HgMoIr2 (P4/mmm)
functional: HSE06 hybrid DFT
cell volume per atom: 15.7 Å^3/atom

PbInTi₄N₂ (#187), constrained to the Ti₄InGeN₂ lattice
functional: r2SCAN meta-GGA
average DOS within approximately ±0.2 eV of the Fermi level: 0.636 states/eV per atom

Al₄Ga₃Ba₂Ge (#115)
functional: DFT (PBEsol)
cell volume per atom: 22.1 Å^3/atom

Hg₆SSeTe₄ (#156), constrained to the Cd₆SSeTe₄ lattice
functional: HSE06 hybrid DFT
calculated E_gap: 0.00 eV

Sc₂PSe (#59)
functional: DFT (PBEsol)
average DOS within approximately ±0.2 eV of the Fermi level: 0.324 states/eV per atom
Hill shear modulus: 62.78 GPa
aggregate Young's modulus Y (VRH): 154.4 GPa
Poisson's ratio νH in the Hill approximation: 0.230
speed of sound (longitudinal, polycrystalline): 6.386 km/s
vt (polycrystal): 3.783 km/s

RhMoTi₂ (#225)
functional: OFR2
cell volume per atom: 14.8 Å^3/atom

Fe₁₇La₂ (#166)
functional: MACE-MPA-0 (machine-learned potential)
min. optical phonon freq. at Γ (imag. as negative): 72.48 1/cm

Al₂In₄NAs₅ (#156)
functional: PET-OMat-S+D3(BJ) (machine-learned potential)
min. optical phonon freq. at Γ (imag. as negative): 26.77 1/cm